Computed values

scandium gold sulfide (ScAuS$_2$) in R3m by PET-MAD-S 1.6 (machine-learned potential) => E$_{form}$ -1.31 eV atom⁻¹
magnesium platinum oxide (Mg$_2$PtO$_4$) in Cmmm by DFT (PBEsol) => E$_{form}$ -1.87 eV atom⁻¹